[r²SCAN-D4/SMD//B3LYP-D4] the aqueous cleavage of the Si-Si bond of SiH2(OH)-SiH2SiH3 (a cluster model of silicon) by HF2⁻, 3 further explicit waters, etchant at 1 mol/L, associative path (remark: this method missed its lab check): G(reactant complex) − G(separated reactants) at 25 °C = 14.1 kJ mol⁻¹, ΔG_TS1 relative to the sum of the isolated reactants (Si–F bond making, T = 25 °C) = 47.3 kJ mol⁻¹, G(first intermediate, adduct) − G(separated reactants) at 25 °C = 30.6 kJ mol⁻¹, free energy of the second transition state (Si–Si bond breaking) with respect to the isolated reactants at 25 °C = 52.6 kJ mol⁻¹, G_rel of intermediate 2 after bond scission and attachment of a new group to the center (25 °C, reference: separated reactants) = 35.8 kJ mol⁻¹, ΔG(separated reactants → TS3) at 25 °C with 2 H transfers in TS3 = 35.8 kJ mol⁻¹
[ωB97M-V/SMD//B3LYP-D4] aqueous cleavage of the Ga-N bond of [Ga(OH)3-NH2]⁻ (a cluster model of GaN in an alkali) by water, hydrolyzed in pure water, 3 more waters included explicitly (remark: this method missed its lab check; includes the metal's uptake of water; the metal may hold too few waters): G(reactant complex) − G(separated reactants) at 25 °C = -33.1 kJ mol⁻¹, Gibbs free energy of activation for Ga–N bond cleavage at 25 °C relative to the separated reactants = -28.1 kJ mol⁻¹, ΔGPC relative to isolated reactants (T = 25 °C) = -39.5 kJ mol⁻¹
[r²SCAN-D4/SMD//B3LYP-D4] Ge-O scission by HF (aqueous, Ge cluster model GeH(GeH3)2-OH), 3 added explicit waters, c(etchant) = 1 mol/L, along the associative path (remark: this method missed its lab check): G(reactant complex) − G(separated reactants) at 25 °C = 12.4 kJ mol⁻¹, free energy of activation from the separated reactants to the first transition state at 25 °C (Ge–F bond formation with 4 hydrogen transfers) = 54.7 kJ mol⁻¹, free energy of the adduct intermediate relative to the isolated reactants at 25 °C = 12.5 kJ mol⁻¹, ΔGPC relative to isolated reactants (T = 25 °C) = 16.0 kJ mol⁻¹
[ωB97M-V/SMD//B3LYP-D4] the aqueous oxidation of the Ge-H bond of GeH3-H by HO2⁻, 3 further explicit waters, etchant at 1 mol/L, one-step oxidation (remark: this method missed its lab check): G(reactant complex) − G(separated reactants) at 25 °C = 17.1 kJ mol⁻¹, ΔGPC relative to isolated reactants (T = 25 °C) = -339.1 kJ mol⁻¹
[ωB97M-V/C-PCM//B3LYP-D4] the aqueous cleavage of the Ge-Sn bond of GeF3-SnH3 (a cluster model of GeSn) by F⁻, 3 further explicit waters, etchant at 1 mol/L, associative path (remark: this method missed its lab check): G(reactant complex) − G(separated reactants) at 25 °C = 44.4 kJ mol⁻¹, G(first intermediate, adduct) − G(separated reactants) at 25 °C = -18.8 kJ mol⁻¹, free energy of the second transition state (formation of the Ge–O bond) relative to the isolated reactants at 25 °C = -12.6 kJ mol⁻¹, G_rel of intermediate 2 (adduct, 25 °C, reference: reactants at infinite separation) = -13.7 kJ mol⁻¹, ΔG(separated reactants → Ge-Sn cleavage TS3) at 25 °C = 84.2 kJ mol⁻¹, ΔG(INT3) vs. separated reactants (bond broken, new group on the center, 25 °C) = 73.9 kJ mol⁻¹
[LC-ωPBE-D3(BJ)/SMD//B3LYP-D4] the aqueous cleavage of the Si-O bond of SiF3-OSiH3 (a cluster model of SiO2) by H2F3⁻, 3 further explicit waters, etchant at 1 mol/L, associative path (remark: this method missed its lab check): G(reactant complex) − G(separated reactants) at 25 °C = 30.0 kJ mol⁻¹, ΔG_TS1 relative to the sum of the isolated reactants (Si–F bond making, T = 25 °C) = 33.7 kJ mol⁻¹, G(first intermediate, adduct) − G(separated reactants) at 25 °C = -16.7 kJ mol⁻¹, ΔG‡ of TS2 measured from the separated reactants at 25 °C (Si–F formation with 3 H transfers) = 11.3 kJ mol⁻¹, G_rel of intermediate 2 (adduct, 25 °C, reference: reactants at infinite separation) = -24.8 kJ mol⁻¹, Gibbs free energy of the third intermediate (adduct) relative to the separated reactants at 25 °C = -26.1 kJ mol⁻¹
[PBE0-D3(BJ)/SMD//B3LYP-D4] Si–O bond-breaking reaction of Si(OSiH3)(OH)2-OSiH3 (SiO2 cluster model) in water with NH2OH as the O-nucleophile, 3 added explicit waters, c(etchant) = 1 mol/L, along the associative path (remark: this method missed its lab check): G(reactant complex) − G(separated reactants) at 25 °C = 14.0 kJ mol⁻¹, ΔG_TS1 relative to the sum of the isolated reactants (Si–O bond making, T = 25 °C) = 45.4 kJ mol⁻¹, free energy of the adduct intermediate relative to the isolated reactants at 25 °C = 39.0 kJ mol⁻¹, Gibbs free energy of TS2 (Si–O bond cleavage) relative to the separated reactants at 25 °C = 88.1 kJ mol⁻¹, ΔGPC relative to isolated reactants (T = 25 °C) = 38.5 kJ mol⁻¹
[ωB97M-V/C-PCM//B3LYP-D4] the aqueous cleavage of the Si-O bond of SiF2-O in the ring SiF2O(SiH2O) (a cluster model of strained SiO2) by acid hydrolysis with H3O⁺, 3 further explicit waters, etchant at 1 mol/L, associative path (remark: this method missed its lab check; probably too high, as the hydronium must stay beside the bond): G(reactant complex) − G(separated reactants) at 25 °C = 35.2 kJ mol⁻¹, free energy of the adduct intermediate relative to the isolated reactants at 25 °C = 13.3 kJ mol⁻¹, ΔGPC relative to isolated reactants (T = 25 °C) = -70.9 kJ mol⁻¹
[DLPNO-CCSD(T)/CBS//B3LYP-D4 plus ωB97M-V/SMD solvation] the aqueous cleavage of the Ge-O bond of GeH3-OH by HF, 3 further explicit waters, etchant at 1 mol/L, associative path (remark: this method missed its lab check): G(reactant complex) − G(separated reactants) at 25 °C = 19.2 kJ mol⁻¹, G(first intermediate, adduct) − G(separated reactants) at 25 °C = 83.4 kJ mol⁻¹, G_rel of intermediate 2 (adduct, 25 °C, reference: reactants at infinite separation) = 13.5 kJ mol⁻¹, ΔGPC relative to isolated reactants (T = 25 °C) = 14.4 kJ mol⁻¹
[ωB97M-V/C-PCM//B3LYP-D4] aqueous cleavage of the Si-N bond of Si(OH)2-NH in the ring Si(OH)2NH(SiH2NH)2 (a cluster model of silicon nitride) by HF with H3O⁺, 3 extra explicit H2O, [preassociated etchant] = 1 M, associative mechanism (remark: this method missed its lab check): G(reactant complex) − G(separated reactants) at 25 °C = 2.9 kJ mol⁻¹, ΔG_TS1 relative to the sum of the isolated reactants (Si–F bond making, T = 25 °C) = 13.9 kJ mol⁻¹, G(first intermediate, adduct) − G(separated reactants) at 25 °C = -18.6 kJ mol⁻¹, Gibbs free energy of the second transition state (H transfer) relative to the separated reactants at 25 °C = -23.7 kJ mol⁻¹, G_rel of intermediate 2 (adduct, 25 °C, reference: reactants at infinite separation) = -46.3 kJ mol⁻¹, ΔGPC relative to isolated reactants (T = 25 °C) = -101.6 kJ mol⁻¹
[PBE0-D3(BJ)/SMD//B3LYP-D4] the aqueous cleavage of the B-N bond of B(OH)2-NHB(NH2)2 (a cluster model of boron nitride) by acid hydrolysis with H3O⁺, 3 further explicit waters, etchant at 1 mol/L, associative path (remark: this method missed its lab check): G(reactant complex) − G(separated reactants) at 25 °C = -12.5 kJ mol⁻¹, ΔG_TS1 relative to the sum of the isolated reactants (B–O bond making, T = 25 °C) = 38.4 kJ mol⁻¹, G(first intermediate, adduct) − G(separated reactants) at 25 °C = 10.7 kJ mol⁻¹, Gibbs free energy of the second transition state (H transfer) relative to the separated reactants at 25 °C = 15.1 kJ mol⁻¹, G_rel of intermediate 2 (adduct, 25 °C, reference: reactants at infinite separation) = 12.5 kJ mol⁻¹, ΔGPC relative to isolated reactants (T = 25 °C) = -34.4 kJ mol⁻¹
[ωB97M-V/C-PCM//B3LYP-D4] aqueous cleavage of the Si-O bond of Si(OSi(OH)3)2F-OSi(OH)3 (a cluster model of SiO2) by HF2⁻, 3 added explicit waters, c(etchant) = 1 mol/L, along the associative path (remark: this method missed its lab check): G(reactant complex) − G(separated reactants) at 25 °C = -13.1 kJ mol⁻¹, G_rel of the Si–F bond-forming, H-transfer transition state TS1 (25 °C, zero at separated reactants) = 44.9 kJ mol⁻¹, G(first intermediate, adduct) − G(separated reactants) at 25 °C = 23.4 kJ mol⁻¹, Gibbs free energy of the second transition state (H transfer) relative to the separated reactants at 25 °C = 30.4 kJ mol⁻¹, G_rel of intermediate 2 (adduct, 25 °C, reference: reactants at infinite separation) = 24.0 kJ mol⁻¹, ΔG(separated reactants → Si-O cleavage TS3) at 25 °C = 31.8 kJ mol⁻¹
[PBE0-D3(BJ)/SMD//B3LYP-D4] rupture of the Si–N linkage of SiH(OH)2–NHSiH3 (a molecular model of silicon nitride) on reaction with the F⁻ ion in water, 3 added explicit waters, c(etchant) = 1 mol/L, along the associative path (remark: this method missed its lab check): G(reactant complex) − G(separated reactants) at 25 °C = 14.5 kJ mol⁻¹, ΔG_TS1 relative to the sum of the isolated reactants (Si–F bond making, T = 25 °C) = 38.5 kJ mol⁻¹, G(first intermediate, adduct) − G(separated reactants) at 25 °C = 32.5 kJ mol⁻¹, Gibbs free energy of the second transition state (H transfer) relative to the separated reactants at 25 °C = 57.8 kJ mol⁻¹, G_rel of intermediate 2 (adduct, 25 °C, reference: reactants at infinite separation) = 50.7 kJ mol⁻¹, ΔGPC relative to isolated reactants (T = 25 °C) = -0.4 kJ mol⁻¹
[PBE0-D3(BJ)/SMD//B3LYP-D4] aqueous cleavage of the Si-O bond of SiH(OH)2-OSiH3 (a cluster model of hydrogen silsesquioxane) by water (helped by H3PO4), 3 added explicit waters, c(etchant) = 1 mol/L, along the associative path (remark: this method missed its lab check): G(reactant complex) − G(separated reactants) at 25 °C = 5.9 kJ mol⁻¹, G(first intermediate, adduct) − G(separated reactants) at 25 °C = 56.4 kJ mol⁻¹, G_rel of intermediate 2 (adduct, 25 °C, reference: reactants at infinite separation) = 74.9 kJ mol⁻¹, ΔGPC relative to isolated reactants (T = 25 °C) = 26.8 kJ mol⁻¹
[ωB97M-V/C-PCM//B3LYP-D4] aqueous cleavage of the Si-O bond of SiF2-O in the ring SiF2O(SiH2O)2 (a cluster model of strained SiO2) by F⁻, 3 added explicit waters, c(etchant) = 1 mol/L, along the associative path (remark: this method missed its lab check): G(reactant complex) − G(separated reactants) at 25 °C = 16.7 kJ mol⁻¹, G(first intermediate, adduct) − G(separated reactants) at 25 °C = -6.1 kJ mol⁻¹, free energy of the second transition state (formation of the Si–O bond) relative to the isolated reactants at 25 °C = 3.0 kJ mol⁻¹, G_rel of intermediate 2 (adduct, 25 °C, reference: reactants at infinite separation) = -11.8 kJ mol⁻¹, G(TS3) − G(separated reactants) at 25 °C for Si–O bond breaking with 3 H transfers = 30.3 kJ mol⁻¹, ΔGPC relative to isolated reactants (T = 25 °C) = -33.2 kJ mol⁻¹
[r²SCAN-D4/SMD//B3LYP-D4] aqueous Hf-O scission with F⁻ as the etching species (Hf(OH)3-OHf(OH)3 cluster for HfO2), no further explicit waters, etchant at 1 mol/L, a path on which the metal first binds the new group (remark: this method missed its lab check; includes the metal's uptake of water; the metal may hold too few waters; with so few waters the separated reactants lie too high, so the etchant seems too reactive; forms with a further bridge, which can be much lower, were left out): G(reactant complex) − G(separated reactants) at 25 °C = -54.2 kJ mol⁻¹, ΔG_TS1 relative to the sum of the isolated reactants (Hf–F bond making, T = 25 °C) = -42.0 kJ mol⁻¹, ΔG(INT1) at 25 °C relative to separated reactants (scissile bond intact, incoming non-water ligand coordinated to the metal) = -114.6 kJ mol⁻¹, Gibbs free energy of the second transition state (H transfer) relative to the separated reactants at 25 °C = -16.9 kJ mol⁻¹, relative Gibbs energy ΔG of INT2 (bond uncleaved, incoming non-water group bound to the metal, 25 °C, separated reactants as zero) = -64.6 kJ mol⁻¹, ΔG(separated reactants → Hf-O cleavage TS3) at 25 °C = -16.2 kJ mol⁻¹
[ωB97M-V/C-PCM//B3LYP-D4] aqueous-phase OH⁻ attack cleaving the Zr–N linkage of the Zr(OH)3-NH2 cluster representing an oxidized zirconium nitride surface, reactants plus 3 explicit H2O, etchant conc. 1 M, hydrolysis route (remark: this method missed its lab check; includes the metal's uptake of water; the metal may hold too few waters): G(reactant complex) − G(separated reactants) at 25 °C = -161.3 kJ mol⁻¹, Gibbs free energy of activation for Zr–N bond cleavage at 25 °C relative to the separated reactants = -117.7 kJ mol⁻¹, ΔGPC relative to isolated reactants (T = 25 °C) = -148.6 kJ mol⁻¹
[LC-ωPBE-D3(BJ)/SMD//B3LYP-D4] acid attack by aqueous H3O⁺ on the silicon nitride model cluster Si(OH)3-NHSiF3 with hydrolysis of its Si–N bond, 3 added explicit waters, c(etchant) = 1 mol/L, along the associative path (remark: this method missed its lab check; probably too high, as the hydronium must stay beside the bond): G(reactant complex) − G(separated reactants) at 25 °C = 34.2 kJ mol⁻¹, ΔG_TS1 relative to the sum of the isolated reactants (Si–O bond making, T = 25 °C) = 86.6 kJ mol⁻¹, free energy of the adduct intermediate relative to the isolated reactants at 25 °C = 58.9 kJ mol⁻¹, G_rel of transition state 2 (H transfer and Si–N bond rupture, 25 °C, zero at the isolated reactants) = 57.4 kJ mol⁻¹, ΔGPC relative to isolated reactants (T = 25 °C) = 19.2 kJ mol⁻¹
[ωB97M-V/C-PCM//B3LYP-D4] aqueous SiH2F-GeH3 + OH⁻ reaction (Si–Ge cleavage, SiGe cluster model), 3 added explicit waters, c(etchant) = 1 mol/L, along the associative path (remark: this method missed its lab check): G(reactant complex) − G(separated reactants) at 25 °C = 44.5 kJ mol⁻¹, G(first intermediate, adduct) − G(separated reactants) at 25 °C = -30.2 kJ mol⁻¹, Gibbs free energy of TS2 (Si–Ge bond cleavage) relative to the separated reactants at 25 °C = -29.6 kJ mol⁻¹, G_rel of intermediate 2 after bond scission and attachment of a new group to the center (25 °C, reference: separated reactants) = -42.7 kJ mol⁻¹, Gibbs free energy of TS3 (H transfer) relative to the separated reactants at 25 °C = -36.8 kJ mol⁻¹, ΔGPC relative to isolated reactants (T = 25 °C) = -106.4 kJ mol⁻¹
[ωB97M-V/SMD//B3LYP-D4] the aqueous cleavage of the Ge-O bond of Ge(OH)3-OSiH3 (a cluster model of SiGe's oxide) by F⁻, 3 further explicit waters, etchant at 1 mol/L, associative path (remark: this method missed its lab check): G(reactant complex) − G(separated reactants) at 25 °C = 13.7 kJ mol⁻¹, ΔG_TS1 relative to the sum of the isolated reactants (Ge–F bond making, T = 25 °C) = 17.6 kJ mol⁻¹, free energy of the adduct intermediate relative to the isolated reactants at 25 °C = 4.1 kJ mol⁻¹, Gibbs free energy of TS2 (Ge–O bond cleavage) relative to the separated reactants at 25 °C = 54.3 kJ mol⁻¹, ΔGPC relative to isolated reactants (T = 25 °C) = 16.7 kJ mol⁻¹
[DLPNO-CCSD(T)/CBS//B3LYP-D4 plus ωB97M-V/SMD solvation] aqueous Si-Si cleavage reaction between HF and the Si(SiH3)F2-SiH3 cluster model of silicon, no further explicit waters, etchant at 1 mol/L, direct path with no adduct (remark: this method missed its lab check): G(reactant complex) − G(separated reactants) at 25 °C = 21.5 kJ mol⁻¹, Gibbs energy of the transition state relative to the separated reactants (Si-F forms, Si-Si breaks and H transfer, 25 °C) = 180.0 kJ/mol, ΔGPC relative to isolated reactants (T = 25 °C) = -127.9 kJ mol⁻¹
[r²SCAN-D4/SMD//B3LYP-D4] the aqueous cleavage of the Si-Si bond of SiH2(OH)-Si(GeH3)3 (a cluster model of SiGe) by OH⁻, 3 further explicit waters, etchant at 1 mol/L, associative path (remark: this method missed its lab check): G(reactant complex) − G(separated reactants) at 25 °C = -14.5 kJ mol⁻¹, ΔG_TS1 relative to the sum of the isolated reactants (Si–O bond making, T = 25 °C) = 38.1 kJ mol⁻¹, G(first intermediate, adduct) − G(separated reactants) at 25 °C = 15.7 kJ mol⁻¹, G_rel of intermediate 2 after bond scission and attachment of a new group to the center (25 °C, reference: separated reactants) = -33.4 kJ mol⁻¹, Gibbs free energy of TS3 (H transfer) relative to the separated reactants at 25 °C = -28.3 kJ mol⁻¹, ΔGPC relative to isolated reactants (T = 25 °C) = -90.7 kJ mol⁻¹
[PBE0-D3(BJ)/SMD//B3LYP-D4] the aqueous cleavage of the Si-O bond of Si(OSiH3)2(OH)-OH (a cluster model of SiO2) by F⁻, 3 further explicit waters, etchant at 1 mol/L, associative path (remark: this method missed its lab check): G(reactant complex) − G(separated reactants) at 25 °C = 13.7 kJ mol⁻¹, ΔG_TS1 relative to the sum of the isolated reactants (Si–F bond making, T = 25 °C) = 44.2 kJ mol⁻¹, free energy of the adduct intermediate relative to the isolated reactants at 25 °C = 31.2 kJ mol⁻¹, ΔG_TS2 (Si-O breaking + 2 H transfers, T = 25 °C, relative to the free reactants) = 88.0 kJ mol⁻¹, ΔGPC relative to isolated reactants (T = 25 °C) = 22.8 kJ mol⁻¹
[LC-ωPBE-D3(BJ)/SMD//B3LYP-D4] aqueous Ge-O scission with F⁻ as the etching species (GeCl3-OGeH3 cluster for GeO2), 3 added explicit waters, c(etchant) = 1 mol/L, along the associative path (remark: this method missed its lab check): G(reactant complex) − G(separated reactants) at 25 °C = 43.9 kJ mol⁻¹, G(first intermediate, adduct) − G(separated reactants) at 25 °C = 4.3 kJ mol⁻¹, free energy of the second transition state (formation of the Ge–O bond) relative to the isolated reactants at 25 °C = 22.8 kJ mol⁻¹, G_rel of intermediate 2 (adduct, 25 °C, reference: reactants at infinite separation) = 10.6 kJ mol⁻¹, ΔG(separated reactants → TS3) at 25 °C with 3 H transfers in TS3 = 29.4 kJ mol⁻¹, Gibbs free energy of the third intermediate (adduct) relative to the separated reactants at 25 °C = 5.6 kJ mol⁻¹